* monoclinic PbGe6S2Se5 (C2/m): PET-MAD-S 1.6 (machine-learned potential) G_VRH 28.79 GPa, Hill-averaged Young's modulus 69.34 GPa, Poisson's ratio (Hill) 0.204, polycrystalline longitudinal elastic wave velocity vl 3.723 km s⁻¹, polycrystalline transverse sound velocity 2.270 km s⁻¹, Debye temperature from elastic constants 261.0 K
* rhombohedral PtCo3Ni (R3m), +0.75% uniaxial strain along [010]: DFT-PBEsol unit-cell parameter c 30.47 Å, theoretical density 12.23 g/cm3, nearest-neighbor distance averaged over all atoms 2.458 Å, shortest Ni–neighbor distance in the first coordination shell 2.433 Å, maximum distance from Ni to its first-shell neighbors 2.648 Å, mean ε_trans -0.209 %
* Ni3Sn-type Ni3In, -1.6% uniaxial strain along [0001]: DFT-PBEsol magnetization M 0.1 Bohr magnetons per atom
* hexagonal TiNi3 (P63/mmc): PET-OMat-S (machine-learned potential) ΔE relative to I4/mmm -41.78 meV/atom